Computed values

formula, space group, case, theory, remark, result
cubic CsRbTe (cesium rubidium telluride), F-43m, (111) face, band alignment in G0W0 (on r²SCAN's bands), from the mean of two faces 0.5 eV apart, G0W0 ionization potential 4.55 eV; electron affinity χ of the lowest-energy surface from G_0W_0 1.01 eV
rhombohedral BiAlO3(02-21) surface, R3c, -, "G0W0@r²SCAN, with the vacuum from r²SCAN", from the mean of two faces 0.9 eV apart, G0W0 ionization potential 7.10 eV; G0W0 electron affinity 2.69 eV
monoclinic Zn9O8(OH)F(100) surface, Pm, -, band alignment in G0W0 (on r²SCAN's bands), -, G0W0 ionization potential 9.48 eV; G0W0 electron affinity 6.38 eV
tetragonal Cs10Mg7Zn3As10 (cesium magnesium zinc arsenide), P-4m2, (001) face, band alignment in G0W0 (on r²SCAN's bands), -, G0W0 ionization potential 2.05 eV; electron affinity χ of the lowest-energy surface from G_0W_0 0.52 eV